PtNiGeSi (P2_1, #4), (100) face, 14.6 Å slab | DFT-PBE | near-Fermi-level density of states (DOS, window half-width ≈ 0.2 eV): 0.447 states/eV per atom